Calculated properties

r²SCAN ΔSCF on r²SCAN+rVV10 geometries gives a surface Ru atom (bonded to 9 Ru, and to Cl and Al of the adsorbate; level with the adsorbate-free surface's top heavy atom; one of 2 alike) beside intact adsorbed AlCl3 on bare Ru(0001) (coverage 0.99 per nm²) (remark: its lab check passed, but had no case like this; at best metastable, as a reacted form is lower) a core-level Ru 3d5/2 binding energy (from the Fermi level, calibrated to one measured line) of 279.78 eV, a core-level Ru 3d5/2 binding-energy shift (relative to the substrate's own line) of -0.22 eV, an initial-state part of the Ru 3d5/2 shift (relative to the substrate's own line) of -0.17 eV and a final-state (screening) part of the Ru 3d5/2 shift (relative to the substrate's own line) of -0.05 eV.
PBEsol ΔSCF on r²SCAN+rVV10 geometries gives a surface Ru atom (bonded to 6 Al and 4 Ru, and to S of the adsorbate; 0.1 Å above the adsorbate-free surface's top heavy atom) beside reacted EtSH (split into C2H5S (on Ru) and H (on Ru)) on bare RuAl(110) (coverage 1.00 per nm²) (remark: its lab check passed, but had no case like this; its calibration, in a metal, may not carry over; other products may be lower) a core-level Ru 3d5/2 binding energy (from the Fermi level, calibrated to one measured line) of 278.99 eV.